HISS predicts that an orthorhombic TaLaN2O(110) slab in Pmc21, #26 (thickness t = 9.9 Å) has a calculated VBM–CBM gap of 3.32 eV. As measured, bulk TaLaN2O (perovskite) has an optical gap of 2.0 eV (powder, from absorption onset wavelength, diffuse reflectance).